{"compound": "monoclinic hafnium dioxide", "space_group": "No. 14", "system": "zirconium-niobium pair (Zr_{Hf}–Nb_{Hf}), charge -1, spin 1, about C1 symmetry, nucleus: O with 3 Hf at 2.12 to 2.23 Å and 1 Nb at 2.22 Å, 2.22 Å from the atom with the most spin", "method": "hybrid DFT (HSE06)", "¹⁷O A_iso [MHz]": 0.50, "¹⁷O dipolar hyperfine coupling T (A∥ = a_iso + 2T) [MHz]": -2.15, "oxygen-17 quadrupole coupling constant (QCC) [MHz]": -0.78, "quadrupolar asymmetry parameter ηQ": 0.75, "spin-up minus spin-down electron count in the atom's Voronoi cell [electrons]": 0.058, "p-orbital spin population in the atom's PAW sphere [electrons]": 0.010}
{"compound": "alpha-Al2O3", "space_group": "R-3c", "system": "Ca on Al's site next to F on O's site, charge -1, spin 1/2, about C1 symmetry, nucleus: O with 4 Al at 1.86 to 2.02 Å, 2.02 Å from the atom with the most spin", "method": "DD-PBE0 on HSE06 geometries", "remark": "this charge is never the stable one", "¹⁷O A_iso [MHz]": -60.3, "¹⁷O dipolar hyperfine coupling T (A∥ = a_iso + 2T) [MHz]": -4.93, "oxygen-17 quadrupole coupling constant (QCC) [MHz]": 2.37, "spin-up minus spin-down electron count in the atom's Voronoi cell [electrons]": 0.037}
{"compound": "monoclinic ZrO2", "space_group": "P21/c", "system": "Mn on Zr's site, charge -2, spin 5/2, about C1 symmetry, nucleus: O with 2 Zr at 1.97 to 2.08 Å and 1 Mn at 2.09 Å, 2.09 Å from the atom with the most spin", "method": "DD-PBE0 on HSE06 geometries", "¹⁷O A_iso [MHz]": -7.88, "¹⁷O dipolar hyperfine coupling T (A∥ = a_iso + 2T) [MHz]": -1.20, "oxygen-17 quadrupole coupling constant (QCC) [MHz]": 0.32, "spin-up minus spin-down electron count in the atom's Voronoi cell [electrons]": 0.052}
{"compound": "HZO", "space_group": "No. 7", "system": "silicon-carbon pair (Si_{Hf}–C_{O}), polar orthorhombic phase, Hf and Zr in alternate (001) planes, charge -1, spin 1/2, on the O site with 2 Hf and 2 Zr at a mean 2.19 Å, about C1 symmetry, nucleus: O with 2 Zr at 2.12 to 2.26 Å and 2 Hf at 2.15 to 2.29 Å, 2.79 Å from the atom with the most spin", "method": "hybrid DFT (HSE06)", "remark": "this charge is never the stable one", "¹⁷O A_iso [MHz]": -9.29, "¹⁷O dipolar hyperfine coupling T (A∥ = a_iso + 2T) [MHz]": -3.89, "oxygen-17 quadrupole coupling constant (QCC) [MHz]": -1.04, "quadrupolar asymmetry parameter ηQ": 0.89, "spin-up minus spin-down electron count in the atom's Voronoi cell [electrons]": 0.029, "s-projected spin magnetization within the atom's PAW sphere [electrons]": 0.001}
{"compound": "α-quartz silicon dioxide", "system": "lithium-germanium pair (Li_{i}–Ge_{Si}), charge 0, spin 1/2, about C1 symmetry, nucleus: O with 1 Si at 1.60 Å and 1 Ge at 1.81 Å, 1.81 Å from the atom with the most spin", "method": "PBEsol on HSE06 geometries", "remark": "this charge is never the stable one", "¹⁷O A_iso [MHz]": -115, "¹⁷O dipolar hyperfine coupling T (A∥ = a_iso + 2T) [MHz]": -27.2, "oxygen-17 quadrupole coupling constant (QCC) [MHz]": -4.64, "spin-up minus spin-down electron count in the atom's Voronoi cell [electrons]": 0.168}
{"compound": "magnesia", "system": "cadmium replacing magnesium, charge +1, spin 1/2, about D2h symmetry, nucleus: O with 5 Mg at 2.03 to 2.12 Å and 1 Cd at 2.22 Å, 3.08 Å from the atom with the most spin, mean of 2 alike", "method": "hybrid DFT (HSE06)", "¹⁷O A_iso [MHz]": 6.58, "¹⁷O dipolar hyperfine coupling T (A∥ = a_iso + 2T) [MHz]": -0.30, "oxygen-17 quadrupole coupling constant (QCC) [MHz]": -0.82, "quadrupolar asymmetry parameter ηQ": 0.03, "spin-up minus spin-down electron count in the atom's Voronoi cell [electrons]": -0.003, "s-projected spin magnetization within the atom's PAW sphere [electrons]": -0.001}
{"compound": "rutile titania", "system": "iridium replacing titanium, charge +2, spin 3/2, about D2h symmetry, nucleus: O with 1 Ir at 1.90 Å and 2 Ti at 2.06 Å, 1.9 Å from the atom with the most spin, mean of 4 alike", "method": "hybrid DFT (HSE06)", "¹⁷O A_iso [MHz]": -6.90, "¹⁷O dipolar hyperfine coupling T (A∥ = a_iso + 2T) [MHz]": 7.63, "oxygen-17 quadrupole coupling constant (QCC) [MHz]": -3.92, "quadrupolar asymmetry parameter ηQ": 0.50, "spin-up minus spin-down electron count in the atom's Voronoi cell [electrons]": 0.260, "s-projected spin magnetization within the atom's PAW sphere [electrons]": 0.004}
{"compound": "beta-gallia", "space_group": "No. 12", "system": "sulfur-indium pair (S_{O}–In_{Ga}), charge +1, spin 1/2, on the O site with 3 Ga at a mean 1.91 Å and the Ga site with 6 O at a mean 2.00 Å, about C1 symmetry, nucleus: O with 3 Ga at 1.89 to 2.09 Å, 2.39 Å from the atom with the most spin", "method": "DD-PBE0 on HSE06 geometries", "remark": "this charge is never the stable one", "¹⁷O A_iso [MHz]": -101, "¹⁷O dipolar hyperfine coupling T (A∥ = a_iso + 2T) [MHz]": -58.7, "spin-up minus spin-down electron count in the atom's Voronoi cell [electrons]": 0.356}